First-principles data

When Si3N4 (phase not stated) is measured, the mean surface energy is 1.8 J/m² (powder, clean, not oxidised). When a (0001)-oriented surface of β-silicon nitride (5.9 Å thick layer) is calculated with DFT (PBEsol) (remark: doubtful: it includes the strain energy of another functional's geometry), the surface energy is 2.8 J/m2.